| Compound | Symmetry | expt. | Theory | Remark | Result |
|---|---|---|---|---|---|
| MnVO3 | Pna21, No. 33 | - | r²SCAN+U | - | maximum local moment m_max 4.14 μB; magnetization 0.00 T; energy of the lowest non-ferromagnetic order relative to the ferromagnetic state -9.9 meV per magnetic atom |
| K2CuF6 | I4/mmm | - | r2SCAN | the magnetic order is undecided | maximum local moment m_max 0.53 μB; magnetization 0.09 T; energy of the lowest non-ferromagnetic order relative to the ferromagnetic state 1 meV per magnetic atom |
| ordered W0.5Mo0.5Cl2F | Cm, No. 8 | - | r²SCAN+rVV10 | - | maximum local moment m_max 1.14 μB; magnetization 0.29 T |
| CrN | I4/mmm | CrN (phase not stated): ordered moment = 2.4 μB (for Cr, 77 K) | r2SCAN | - | maximum local moment m_max 2.53 μB; magnetization 0.35 T; unsigned degree of spin polarisation at EF 100 %; energy of the lowest non-ferromagnetic order relative to the ferromagnetic state -128 meV per magnetic atom |
| NbMoO4 | C2/m, No. 12 | - | r²SCAN+D4 | - | maximum local moment m_max 0.83 μB; magnetization 0.00 T; energy of the lowest non-ferromagnetic order relative to the ferromagnetic state -72 meV per magnetic atom |
| K2MnCrS4 | I-4, No. 82 | - | PBE | - | maximum local moment m_max 3.70 μB; magnetization 0.00 T; energy of the lowest non-ferromagnetic order relative to the ferromagnetic state -3.5 meV per magnetic atom |
| Cu5Ga3O8 | R-3m | - | r2SCAN | - | maximum local moment m_max 0.86 μB; magnetization 0.00 T; unsigned degree of spin polarisation at EF 0.0 %; energy of the lowest non-ferromagnetic order relative to the ferromagnetic state -31 meV per magnetic atom |
| CaAg2MnCl6 | P21/m, No. 11 | - | r²SCAN+U | the magnetic order is undecided | maximum local moment m_max 4.50 μB; magnetization 0.24 T; energy of the lowest non-ferromagnetic order relative to the ferromagnetic state 0.0 meV per magnetic atom |
| CaThF5 | P212121, No. 19 | - | r2SCAN | - | maximum local moment m_max 0.20 μB; magnetization 0.00 T; energy of the lowest non-ferromagnetic order relative to the ferromagnetic state -1 meV per magnetic atom |
| Co5Pd | P4/nmm, No. 129 | - | r2SCAN | the magnetic order is undecided | maximum local moment m_max 2.13 μB; magnetization 1.66 T; unsigned degree of spin polarisation at EF 71 %; energy of the lowest non-ferromagnetic order relative to the ferromagnetic state 3 meV per magnetic atom |
| Ni2GeO4 | Fd-3m, No. 227 | ordered moment = 2.2 μB (spinel, for Ni, neutron diffraction) | r2SCAN | - | maximum local moment m_max 1.65 μB; magnetization 0.00 T; energy of the lowest non-ferromagnetic order relative to the ferromagnetic state -4.7 meV per magnetic atom |
| Li2ReBr6 | P-31m | - | r²SCAN+rVV10 | - | maximum local moment m_max 1.98 μB; magnetization 0.00 T; energy of the lowest non-ferromagnetic order relative to the ferromagnetic state -14 meV per magnetic atom |